Simulation summary

crystal & space group & theory & remark & result \\
\hline
CrN3Sr2 & P-1 & DFT (r2SCAN) & - & single-crystal elastic constant C11 130 GPa; single-crystal elastic constant C12 57.3 GPa; single-crystal elastic constant C13 64.1 GPa; single-crystal elastic constant C22 192 GPa; single-crystal elastic constant C23 66.4 GPa; single-crystal elastic constant C33 200 GPa \\
NRe2 & P63/mmc & DFT (r2SCAN) & metallic, and in good metals electrons carry most of the heat & K/G 2.00; longitudinal acoustic velocity 6.11 km s⁻¹; transverse sound velocity 3.35 km s⁻¹; Debye velocity 3.73 km s⁻¹; Debye temperature 494 K; minimum phonon thermal conductivity 1.4 W/(m·K) \\
CsKMgCl4 & P21/m & r2SCAN+rVV10 & - & energy separation between the two highest valence bands 0.00 eV \\
KPuVO5 & C2/c & DFT (r2SCAN) & - & NN V–O separation 1.71 Å; NN Pu–O separation 2.09 Å; NN K–O separation 2.61 Å \\
FeMo3S4 & P-1 & DFT (r2SCAN) & - & electron effective mass mn* (density of states) 6.3 mₑ; conduction band effective density of states Nc at 300 K 3.9e+20 cm⁻³; energy separation to the next conduction band of the same spin 0.00 eV; hole mass 2.6 mₑ; effective hole mass for density of states calculations 4.5 mₑ; effective valence band density of states (300 K) 2.4e+20 cm⁻³ \\
B2Nb2W & P4/mbm & DFT (r2SCAN) & - & worst-axis resistivity scaling figure of merit ρ0 × λ 25.6 ×10⁻¹⁶ Ω m² \\
KO8P2W & P21/c & r2SCAN+U & - & mean Bader atomic volume of potassium 20.4 Å^3; mean Bader atomic volume of tungsten 10.2 Å^3; mean Bader atomic volume of phosphorus 2.8 Å^3; mean Bader atomic volume of oxygen 16.5 Å^3 \\
Y3ScTe4 & Cmmm & r2SCAN+rVV10 & - & density of electronic states at εF 0.66 per eV per atom \\
Br8Cs2NbRb & P2/m & r2SCAN+rVV10 & - & ΔEf -1.4 eV atom⁻¹ \\
Mo5W2 & R-3m & DFT (r2SCAN) & - & calculated SOC-corrected band gap 0.00 eV \\
Rh2Sr13 & P-1 & DFT (r2SCAN) & - & EFG Vzz (Rh) -1.09 ×10²¹ V/m²; Rh-site field-gradient asymmetry parameter 0.15 \\
N2S3Y4 & Pnnm & DFT (r2SCAN) & - & effective electron mass in the a direction 0.65 mₑ; electron effective mass along the b axis 1.4 mₑ; me*[001] 1.5 mₑ \\